Computed values

Q: What does rev-vdW-DF2 give for AlH(CH₃)₂ on Cp-covered NiAl(110) (mixed Al/Ni termination, initially 2.4 Cp ligands per nm²) (supercell area of 1.64 nm²) (remark: this method missed its lab check on clean surfaces; the layer rearranges into a higher form than its reference, and a lower one may exist; the search may have missed a lower arrangement of the layer)?
A: The adsorption energy (negative if bound) is -1.74 eV.

Task: estimate the rev-vdW-DF2 result for SiCl₄ adsorbed on the Si-precovered (13.7 nm⁻²), Co/Si-terminated (100) surface of CoSi (supercell area of 1.17 nm²) (remark: this method missed its lab check on clean surfaces).
Answer: adsorption energy (negative if bound) -0.44 eV

Task: estimate the rev-vdW-DF2 result for SiH₃N(CH₃)₂ on Co/Si-terminated CoSi₂(110) (remark: this method missed its lab check; an adsorbed state has a lower form, perhaps behind a barrier).
Answer: adsorption energy (negative if bound) -0.93 eV and formation energy (against CH4(g), NH3(g), SiH4(g) and H2(g)) 0.69 eV

Q: What does RPBE//rev-vdW-DF2 give for Ir(MeCp)(chd) adsorbed on Ir(211) precovered with 1.6 (MeCp) per nm² (1.82 nm² cell, chd: 1,3-cyclohexadiene) (remark: the same calculation in rev-vdW-DF2 missed its lab check on clean surfaces; an adsorbate's ring lies on the surface, and has nearly left its metal)?
A: The adsorption energy (negative if bound) is 1.12 eV.

Task: estimate the RPBE-D3//r2SCAN+rVV10 result for RuO₄(ads) on bare β-phase Ga₂O₃(010) (adsorbed as the whole molecule, 0.73 per square nanometre) (remark: not checked against measurements; the gap nearly closes, so it's sensitive to the cell and method; the surface is metastable, as it has a lower form).
Answer: adsorption energy (negative if bound) -1.17 eV

Task: estimate the r2SCAN+rVV10 result for CF4 adsorbed on α-cristobalite SiO2(101) with 4.9 F per nm² (coverage 0.61 per nm², intact) (remark: not checked against measurements).
Answer: adsorption energy (negative if bound) -0.24 eV

Q: What does r2SCAN+rVV10//rev-vdW-DF2 give for Al(C₂H₅)₃ on Al/Rh-terminated RhAl(110) with 5.9 preadsorbed Cl atoms/nm² (supercell area of 1.01 nm²) (remark: the same calculation in rev-vdW-DF2 missed its lab check on clean surfaces; the layer rearranges into a higher form than its reference, and a lower one may exist; it may split as it lands)?
A: The adsorption energy (negative if bound) is -1.22 eV.

Task: estimate the rev-vdW-DF2//r2SCAN+rVV10 result for SiH3(NMe2) adsorbed on diamond(111), with one H on each top C atom (coverage 1.14 per nm², intact) (remark: not checked against measurements).
Answer: adsorption energy (negative if bound) -0.37 eV

Q: What does optB88-vdW//rev-vdW-DF2 give for atomic Cl adsorbed on Si-terminated MnP-type RhSi(011) (axes b < a < c) precovered with 8.8 Cl per nm² (supercell area of 1.58 nm²) (remark: the same calculation in rev-vdW-DF2 missed its lab check on clean surfaces)?
A: The adsorption energy (negative if bound) is -2.68 eV and the change in adsorption energy from the clean surface (positive if weaker) is 0.95 eV.

Task: estimate the r2SCAN+rVV10//rev-vdW-DF2 result for CH3 adsorbed on Mo(110) precovered with 1.1 PhMe per nm² (supercell area of 1.75 nm²) (remark: the same calculation in rev-vdW-DF2 missed its lab check on clean surfaces).
Answer: adsorption energy (negative if bound) -2.62 eV

Q: What does r2SCAN+rVV10 give for Zr(NMe2)4 adsorbed on bare bixbyite In2O3(111) (adsorbed as the whole molecule, 0.56 per square nanometre) (remark: not checked against measurements)?
A: The adsorption energy (negative if bound) is -3.46 eV.

Q: What does rev-vdW-DF2 give for Ru(cod)(CO)3 adsorbed on Ru(0001) precovered with 1.3 cod per nm² (1.59 nm² cell, cod: 1,5-cyclooctadiene) (remark: this method missed its lab check on clean surfaces; an adsorbed state may be short-lived)?
A: The adsorption energy (negative if bound) is -4.14 eV.